elemental rhodium (Rh) (Fm-3m), cleavage fracture on a (111) plane decorated with Os_Rh substitutional defects, Os coverage 4.0 atoms nm⁻² or 1 per 4 primitive 1×1 cells, no net cell charge, cleavage through a 2.19 Å interlayer gap by RPBE on rescaled r2SCAN geometries (remark: not checked against measurements; may be of another magnetic state) -> change in the work of rigid separation from the pure host value, per osmium atom 0.51 eV, maximum traction under rigid separation (estimated at the r2SCAN peak-traction opening) 32.5 GPa, relative change in cohesive strength vs. the pure crystal (estimated at the r2SCAN peak-stress separation) 8.9 %